Within DFT-r2SCAN, molybdic anhydride (MoO3) (space group P63) (under biaxial strain of +2.4% in the (10-10) plane) is found to have a lowest zone-center optical phonon frequency (negative if imaginary) of 139.7 cm^-1, an average ε_∞ of 5.351 and a mean long-wavelength refractive index of 2.313. In the lab, unstrained MoO3 (Pnma) shows an electronic permittivity of 5.31 and a refractive index of 2.3.
Ca4SiGeO8 (space group F222) was studied in HISS, where its electron effective mass equals 0.46 mₑ.
Within DFT-PBEsol, Fe4PtNi (space group Cmmm) is found to have a bulk modulus of 191 GPa.
Zr2MoPt (space group Fm-3m) was studied in PET-OMAD-S (machine-learned potential), where its polycrystalline shear modulus in the Voigt-Reuss-Hill approximation equals 63.39 GPa, its Young's modulus (Voigt–Reuss–Hill average) equals 169.0 GPa, its elastic constant C11 equals 262.1 GPa, its elastic constant C12 equals 121.8 GPa, its elastic constant C44 equals 59.24 GPa and its Voigt-Reuss-Hill Poisson ratio ν_VRH equals 0.333.
Within DFT-HSE06, TiCoAgCu (space group P4mm) (at 6 GPa) is found to have a DOS near E_F (about ±0.2 eV) of 0.706 states/eV per atom and a Fermi-surface average of v_F of 2.651 10⁵ m/s.
Within r²SCAN+D3(BJ), ScVO4 (space group Cmcm) is found to have a static dielectric constant κ of 13.1.
MoPt2-type WPt2 (under biaxial strain of +2% in the (001) plane) was studied in DFT-PBEsol, where its DOS near E_F (about ±0.2 eV) equals 0.565 states/eV per atom, its Fermi-surface average of v_F equals 5.510 10⁵ m/s, its E(ε) − E(0) equals 22.76 meV atom⁻¹ and its mean in-plane normal stress in the tension-positive convention equals 11.74 GPa.
Within HSE06+D3, H3OI (space group R3m) (remark: doubtful: two programs disagree under rVV10) is found to have a length of lattice vector c of 10.53 Å.
ZrTaO4F (space group P2221) was studied in SevenNet-l3i5 (machine-learned potential), where its polycrystalline shear modulus in the Voigt-Reuss-Hill approximation equals 59.13 GPa, its Young's modulus (Voigt–Reuss–Hill average) equals 156.1 GPa, its highest phonon frequency at q = 0 for the cell used in the calculation equals 865.9 cm^-1, its Voigt-Reuss-Hill Poisson ratio ν_VRH equals 0.320, its v_L (polycrystal) equals 6.033 km s⁻¹ and its v_t (polycrystal) equals 3.104 km s⁻¹.
MgLuNi2P2 (space group P-3m1) was studied in DFT-PBEsol, where its DOS near E_F (about ±0.2 eV) equals 0.419 states/eV per atom, its unscreened plasma energy averaged over polarisation directions equals 4.210 eV, its bare in-plane plasma frequency ω_p,ab equals 4.963 eV, its Drude plasma energy ħω_p along the c axis equals 1.982 eV, its orientationally averaged ρλ figure of merit equals 15.95 10⁻¹⁶ Ω m² and its bulk resistivity × MFP, basal plane equals 12.14 10⁻¹⁶ Ω m².
Within rev-vdW-DF2, PdNiAuIn (space group Pmmm) (under biaxial strain of -2% in the (001) plane) is found to have a DOS near E_F (about ±0.2 eV) of 0.280 states/eV per atom, an E(ε) − E(0) of 8.820 meV atom⁻¹ and a mean in-plane normal stress in the tension-positive convention of -4.669 GPa.
Within DFT-HSE06, Ba2SrW2O9 (space group R-3m) is found to have a calculated E_g of 4.10 eV.